We ran transition-state theory on r2SCAN+rVV10 on the ligand transfer O* + POCl3 → O-POCl2* + Cl*, which hands Cl to a top Si atom (originally bonded to 4 O) on amorphous SiO2 with 1.4 free OH per nm² (1.45 nm² cell) (remark: not checked against measurements; a lower path may exist; one patch of a glass that a learned potential made; the site is in a strained three-membered ring; the surface is metastable, as it has a lower form) and found that its log10(rate/s⁻¹) per free site, from the gas at 1 Torr and 150 °C is -17.7, its log10(rate/s⁻¹) per free site, from the gas at 1 Torr and 250 °C is -14.3, its log10(rate/s⁻¹) per free site, from the gas at 1 Torr and 350 °C is -11.9, its log10 of the rate constant (s⁻¹) from the adsorbed state at 150 °C is -14.7, its log10 of the rate constant (s⁻¹) from the adsorbed state at 250 °C is -9.6 and its log10 of the rate constant (s⁻¹) from the adsorbed state at 350 °C is -6.1.